Simulation summary

compound & space group & theory & remark & result \\
\hline
Mg2ZnO3 & P3m1, #156 & PET-OMat-S (machine-learned potential) & - & direction-averaged lattice contribution to the thermal conductivity at 300 K 31.59 W/(m·K); lattice thermal conductivity κ⊥ (normal to c) at 300 K 38.89 W/(m·K); lattice thermal conductivity parallel to c (300 K) 16.98 W/(m·K); directionally averaged lattice thermal conductivity at 300 K without isotope scattering 33.93 W/(m·K) \\
Ca2La4Co3Ni & Cm, #8 & LDA & doubtful: it includes the strain energy of another functional's geometry & heat of formation -0.1 eV/atom \\